Computed values

r2SCAN+rVV10 gives a neutral Ge vacancy (V(Ge)) in rhombohedral germanium monotelluride (Ge-rich) a formation energy of 0.2 eV.
r2SCAN predicts that Au2HoZn9 (I41/amd, tetragonal) has a formation energy of -0.3 eV/atom.
r2SCAN gives Mo2Nb2W (Cmcm, orthorhombic) a formation energy of -0.1 eV/atom.
r2SCAN gives a (110)-oriented surface of CaPb15Te16 (Im-3m, cubic) a surface energy of 0.3 J/m2.
r2SCAN predicts that hexagonal iron monogermanide has a formation energy of 0.0 eV/atom.
r2SCAN+rVV10 predicts that a (401)-oriented surface of MoTa6 (C2/m, monoclinic) has a surface energy of 3.0 J/m2.
r2SCAN+rVV10 gives Sr2CuAl7 (P4mm) a density of 3.40 g/cm³, an energy above competing phases of 7 meV/atom, a cohesive energy of 3.71 eV/atom and a states at Fermi level of 0.27 per eV per atom.
the study of a defect (r2SCAN, against HSE06's band edges) predicts that the Pt interstitial (Pt(i)) in Al2Fe3Si3 (P-1, triclinic) has a defect's formation energy in mid-gap, under the growth that favours it of 4.12 eV and an interstitial's formation energy in mid-gap, from its element of 1.75 eV.
r2SCAN predicts that Ca8O (Fm-3m) (no spin) has a density of 1.76 g/cm³, a cohesive energy of 2.75 eV/atom and a states at Fermi level of 0.90 per eV per atom.
r2SCAN+rVV10 predicts that AlGeMn6 (C2/m, monoclinic) has a formation energy of -0.2 eV/atom.
r2SCAN predicts that Hg3O2Cl2 (P21/c) has a net magnetic moment of 0.0 μB/atom.
HSE06 predicts that SrAl2SiO3N2 (P212121) has a net magnetic moment of 0.0 μB/atom.
r2SCAN predicts that a (100)-oriented surface of ordered In0.5Al0.5N (Pna21, orthorhombic) has a surface energy of 1.9 J/m2.
r2SCAN gives O19Sr8V6 (C2/m, monoclinic) a formation energy of -3.0 eV/atom.
r2SCAN gives Na3BiNi2O6 (C2/m) a formation energy of -1.4 eV/atom.
HSE06 gives AsBi3S3 (P21/m, monoclinic) a calculated least direct gap of 0.70 eV.
r2SCAN predicts that the (11-26) surface of ScNi6Ge4 (R-3m) has a surface energy of 1.4 J/m2.
r2SCAN gives O5PaSb (Cmce, orthorhombic) a shear modulus of 76 GPa and a Young's modulus of 190 GPa.
PBEsol predicts that C5Ti8 (R-3m, rhombohedral) has a mean surface energy of the equilibrium shape of 2.28 J/m², a share of the equilibrium shape on its main form of face of 87 %, a flatness of the equilibrium shape of 1.1, an elongation of the equilibrium shape of 1, a sphericity of the equilibrium shape of 0.85 and a formation energy of a 5 nm particle of -0.557 eV per atom.
r2SCAN gives a (010)-oriented surface of B3W4 (Pc, monoclinic) a surface energy of 3.4 J/m2.
r2SCAN gives BiO5PbV (C2/m, monoclinic) a depth of the self-trapped hole's level of 1.37 eV and a hole self-trapping energy of 0.33 eV.
r2SCAN predicts that C18Hf36ScSi17 (P-6m2, hexagonal) has a density of 10.62 g/cm³, an energy above competing phases of 140 meV/atom, a cohesive energy of 7.07 eV/atom and a states at Fermi level of 0.36 per eV per atom.
r2SCAN predicts that a neutral N vacancy (V(N)) in BHf4N2 (C2/m, monoclinic) (N-rich) has a formation energy of 4.2 eV.
r2SCAN gives a neutral Ta vacancy in NaTaN2 (R-3m) (Ta-rich) a formation energy of 8.4 eV.